Simulation summary

* wurtzite AlN, ruthenium replacing aluminum, charge -2, spin 3/2, about C3v symmetry, nucleus: N with 3 Al at 1.81 to 1.82 Å and 1 Ru at 2.21 Å, 2.21 Å from the atom with the most spin, mean of 3 alike: PBEsol on HSE06 geometries isotropic ¹⁴N hfcc 3.44 MHz, ¹⁴N anisotropic hyperfine constant b (A∥ = a + 2b) 0.81 MHz, ¹⁴N quadrupole coupling constant e²qQ/h 0.92 MHz, spin density integrated over the atom's Voronoi cell 0.120 electrons
* gaseous WO2(OH), name: hydroxodioxotungsten: binary-encounter-Bethe (BEB) theory on G0W0 levels//ωB97X-D3(BJ) (remark: not checked against measurements) maximum total electron-impact ionization cross section 9.72 Å², peak position of the electron-impact ionization cross section 90 eV
* O at an interstitial site in amorphous Ga-Zn oxide (Ga:Zn = 5:1 at. ratio), at a site where it rests at charge 0 as a peroxide ion, with O bonded to Ga at 1.90 Å, Ga at 2.23 Å, Zn at 2.36 Å, and O bonded to Ga at 1.96 Å, Ga at 2.08 Å: r2SCAN (remark: a learned potential made the glass; not checked against measurements, and a related check on crystals missed; a single hole may be bound too weakly; one site in one model; a lower form exists) (−/2−) defect level below the bottom of the conduction band 1.73 eV, (−/2−) defect level above the top of the valence band 0.66 eV
* Si0.5Ge0.5(100) with each Si–Ge dimer capped by OH at Si and H at Ge, alternating sides along the row, etch step (*GeH)(*Si)2Si(OH) + HF(g) + HF(g) → (*GeH)(*Si)2SiF + HF(g) + H2O(g) (HF replacing OH, with a second HF as the proton's relay), Si site with initial bond lengths Si–O 1.66 Å, Si–Si 2.35 and 2.36 Å, Si–Ge 2.47 Å, cleavage of the 1.66 Å bond, 1.22 nm² surface cell: HSE06-D3(BJ)//r2SCAN+rVV10 (remark: r2SCAN+rVV10 missed its lab check on barriers; one random arrangement of the alloy) reaction barrier measured from the adsorbed initial state 1.03 eV, ETS (relative to separated reactants) -0.29 eV, reverse barrier height measured from the adsorbed product state 0.82 eV, overall barrier height (greatest energy of any state above any preceding one, desorption steps included) 1.03 eV
* reaction Ru(dmbd)(CO)3* → Ru(dmbd)(CO)2* + CO* on Al-terminated RuAl(100) precovered with 16.1 H per nm², 1.61 nm² cell, dmbd: 2,3-dimethylbutadiene: RPBE//rev-vdW-DF2 (remark: the barrier may be too high, as the path starts above the reactants' lowest state; the saddle has no imaginary mode on a rigid slab) activation energy from the adsorbed reactant 0.77 eV, apparent activation energy relative to the gas-phase reactant 0.55 eV, coverage-induced shift of the transition-state energy from its clean-surface value, both relative to the gas phase -0.55 eV
* CoSi2 [Fm-3m], freestanding 1.13 nm (110) film, slab of 6 atomic layers, ordered N adlayer (5 atoms/nm²) on the top surface, 300 K, transport along [1-10]: PBEsol on rescaled r2SCAN geometries (remark: not checked against measurements) ballistic conductance per width G/W at -0.2 eV relative to the Fermi level 8.32 G₀/nm, ballistic conductance per width G/W at -0.1 eV relative to the Fermi level 7.62 G₀/nm, ballistic conductance per width G/W at +0.1 eV relative to the Fermi level 7.44 G₀/nm, ballistic conductance per width G/W at +0.2 eV relative to the Fermi level 7.86 G₀/nm
* MoSi2 [I4/mmm], Cr on Si's site: PBEsol on r2SCAN geometries (remark: not checked against measurements; may not be converged with the cell's size) dissolution energy of Cr with elemental bulk Cr and Si as reference states 2.77 eV
* C2H5* → C2H4* + H* step on a θ-CuAl2(101) slab with mixed Al/Cu termination: harmonic transition-state theory on optB88-vdW//rev-vdW-DF2 (remark: the same calculation in rev-vdW-DF2 missed its lab check on barriers) lg(k_fwd/s⁻¹) at 200 °C -0.9, lg(k_fwd/s⁻¹) at 300 °C 1.4, lg(k_fwd/s⁻¹) at 400 °C 3.1, 300 °C reverse rate constant per site at unit coverages, log10(k/s⁻¹) 6.6
* elementary step SiH2I2* → SiHI2* + H* over Co/Si-terminated CoSi(100) with 20.5 Co adatoms per nm², cell cross-section 1.17 nm^2: rev-vdW-DF2 (remark: not checked against measurements; an adsorbed state may be short-lived; it may split as it lands) ΔE of reaction with adsorbates at infinite separation -1.69 eV
* the reaction Si3H8* → SiH3SiHSiH3* + H* on Si-terminated IrSi(011) (axes b < a < c) precovered with 5.1 F per nm², 1.57 nm² cell: r2SCAN+rVV10//rev-vdW-DF2 (remark: the same calculation in rev-vdW-DF2 missed its lab check on clean surfaces' barriers; any barrier to entering the layer is left out; the saddle is mainly another motion than the bond's breaking) apparent activation energy relative to the gas-phase reactant -0.98 eV
* reaction Ru(C2H5)(Cp)* → Ru(C2H5)* + (Cp)* on Ru(10-11): optB88-vdW//rev-vdW-DF2 (remark: the same calculation in rev-vdW-DF2 missed its lab check; an adsorbate's ring lies on the surface, and has nearly left its metal; the barrier may be too low, as DFT didn't follow the whole path) activation energy from the adsorbed reactant 0.13 eV
* otherwise unpassivated AlAs(110) surface, reaction Ga(CH3)2* → GaCH3* + CH3* (decomposition of an adsorbed fragment; the group's CH3 moves to a surface Al atom that is three or more bonds from its site, and its Ga atom bonds to a surface As atom that is two bonds from its site) at two bonded surface atoms (Al-CH3 and As-Ga(CH3)2), periodic surface cell, 1.36 nm²: rev-vdW-DF2//r2SCAN+rVV10 (remark: r2SCAN+rVV10 missed its lab check on barriers) E_act 0.67 eV, reverse barrier height Eb,rev 0.24 eV
* β-Ga2O3 [C2/m], Mg on Ga's site next to Mg on Ga's site, charge 0, spin 1, on the Ga site with 4 O at a mean 1.84 Å and the Ga site with 6 O at a mean 2.00 Å, about C1 symmetry, nucleus: Ga with 4 O at 1.81 to 1.90 Å, 4.82 Å from the atom with the most spin: PBEsol on HSE06 geometries e²qQ/h for ⁶⁹Ga 23.7 MHz, spin density integrated over the atom's Voronoi cell -0.003 electrons
* W(110) slab, initially bare, with S surface coverage of 10.6 atoms per square nanometre, reaction H2S(g) → S(surface) + H2(g), 0.85 nm^2 surface supercell: r2SCAN+rVV10 (remark: this method missed its lab check) mean ΔE_rxn from zero up to this coverage -2.52 eV
* clean (0001) surface of cobalt, C atom (in C2H5N; bonded to 2 H and N, and to 2 Co of the surface) of the adsorbed product of the step NMe2* → MeN=CH2* + H* (earlier: NMe2 is adsorbed alone), θ = 1.19 nm⁻²: RPBE ΔSCF on r2SCAN+rVV10 geometries (remark: not checked against measurements; the product may have lower forms) core-level C 1s binding-energy shift (relative to C bonded to 3 H and N in gaseous HNMe2, after adding the adsorbate-free surface's work function) -1.68 eV
* non-crystalline Ga-Zn oxide of metal composition Ga:Zn = 2:1, Zn atom (bonded to 4 O; 2.47 Å from the defect) at interstitial H (charge +1; as a hydroxyl; nearest metals Ga at 2.4 Å, Ga at 2.5 Å, Zn at 2.5 Å, Ga at 2.6 Å and Ga at 3.4 Å): r2SCAN (remark: not checked against measurements; a learned potential made the glass; includes a lasting rearrangement of the glass; without the cell's charged background, about 0.2 eV higher per unit of positive charge; with the core hole its sign may differ) initial-state contribution to the Zn 1s binding energy shift from the average over Zn atoms in the defect-free film 0.07 eV, Zn 1s BE shift (initial state only, same atom, defective minus pristine) -0.08 eV